Simulation summary

We ran DFT (r2SCAN) on a neutral vacancy on the Sn sublattice (V_{Sn}) (site 2 of 2) in zinc aluminum tin nitride Zn3Al2Sn3N8 [P-4] (32-atom cell) (remark: doubtful) and found that its net spin moment of the cell is 4 μB and its largest spin moment on one atom is 0.600 μB.
We ran r2SCAN+rVV10 on a neutral vacancy on the As sublattice (V_{As}) in AgNi2AsO6 [R3] (40-atom cell) and found that its net spin moment of the cell is 9 μB and its largest spin moment on one atom is 1.605 μB.
When a vanadium dopant on a Cr site in hexagonal CrSi2 (1 in 9) is calculated with DFT (PBEsol) (remark: doubtful: the moment doesn't fit the electron count, so bands are partly filled on this k-mesh), the net spin moment of the cell is 0.500 μB and the largest spin moment on one atom is 0.104 μB.
We ran r2SCAN+rVV10 on a neutral Cu interstitial (Cu_{i}) in scandium manganese fluoride ScMnF5 [C2/c] (28-atom cell) and found that its net spin moment of the cell is 19 μB and its largest spin moment on one atom is 4.384 μB.
We ran DFT (PBEsol) on a Mg dopant on a Ni site (Mg_{Ni}) in rhombohedral La2MnNiO6 [R-3] (1 in 4) and found that its net spin moment of the cell is 18 μB and its largest spin moment on one atom is 2.647 μB.
We ran DFT (r2SCAN) on an As dopant on a Se site (As_{Se}) (next to 1 Cr, 3 Na and 2 Sc) in sodium scandium chromium selenide Na2ScCrSe4 [P2/m] (1 in 16) and found that its net spin moment of the cell is 11 μB and its largest spin moment on one atom is 3.081 μB.
When a Si dopant on a Ga site (Si_{Ga}) (site 4 of 5) in In3Ga5Se6S2 [Pm] (1 in 10) is calculated with HSE06+D3(BJ) (remark: doubtful), the net spin moment of the cell is 0.500 μB and the largest spin moment on one atom is 0.049 μB.
We ran DFT (r2SCAN) on a neutral Te antisite on the Hg site (Te_{Hg}) (next to 4 S) in Cd3Hg2S4Te [Imm2] (30-atom cell) and found that its net spin moment of the cell is 2 μB and its largest spin moment on one atom is 0.690 μB.
When a Co dopant on a Mg site (Co_{Mg}) in wurtzite-derived Mg2PN3 (1 in 12) is calculated with r2SCAN+rVV10, the net spin moment of the cell is 3 μB and the largest spin moment on one atom is 2.447 μB.
We ran hybrid DFT (HSE06) on a Pd dopant on a Ga site (Pd_{Ga}) in wurtzite GaP (1 in 18) (remark: doubtful) and found that its net spin moment of the cell is 0.250 μB and its largest spin moment on one atom is 0.067 μB.
We ran r2SCAN-L on a neutral vacancy on the Ga sublattice (V_{Ga}) (site 1 of 2) in scandium indium gallium nitride ScInGaN3 [P3m1] (36-atom cell) and found that its net spin moment of the cell is 3 μB and its largest spin moment on one atom is 0.541 μB.
We ran DFT (LDA) on neutral interstitial F (F_{i}) in RbClF [I4/mmm] (30-atom cell) and found that its net spin moment of the cell is 1 μB and its largest spin moment on one atom is 0.294 μB.